DFT results

compound  space group  system  theory  remark  result
Ti2TaSn  P4/mmm  -  GGA-PBEsol  -  elastic constant C13 96.46 GPa; elastic constant C33 220.6 GPa; elastic constant C44 89.33 GPa; Drude plasma energy (mean over directions) 3.863 eV; Drude plasma energy (in the basal plane) 3.931 eV; Drude plasma energy (along c) 3.723 eV
CaCrMnP₂  No. 119  -  BLYP  doubtful: it includes the strain energy of another functional's geometry  formation energy -0.64 eV per atom
KAgTe  P-6m2  -  LDA  -  bulk modulus 33 GPa
HfTaTi₂N₂  No. 6  -  PET-MAD-S 1.6 (machine-learned potential)  -  formation energy -1.36 eV per atom
Pb3GeSe4  R-3m  -  LC-ωPBE  -  calculated smallest direct gap 4.870 eV
LaFeF₆  No. 225  -  GGA-PBEsol  -  bulk modulus 80 GPa
hexagonal Al₄SiC₄  -  +2.25% uniaxial strain along [11-20]  r²SCAN+D3(BJ)-ATM  -  lowest optical phonon at the zone centre (negative if imaginary) 84.87 cm⁻¹; mean electronic relative permittivity 7.162; long-wavelength refractive index (mean over directions) 2.676
MgCd3Te3S  Cm  -  HSEsol  -  electron effective mass 0.14 electron masses
MgZn₅S₃Se₃  No. 156  -  r²SCAN  -  hole mass (harmonic mean over directions) 0.418 m_e
BiSeO  No. 139  -  GGA-PBEsol  without LO-TO splitting  highest zone-center phonon 390 cm⁻¹
AlB2-type TaB₂  -  +2.4% biaxial strain in the (10-10) plane, other dimensions held  PET-MAD-S 1.6 (machine-learned potential)  -  energy relative to the unstrained cell 18.75 meV/atom; mean in-plane stress, positive in tension 13.15 GPa
LiFeBr4  Cmmm  -  GGA-PBEsol  doubtful: it relaxed to a cell whose proportions differ from the given one's by over 8%  calculated band gap 0.00 eV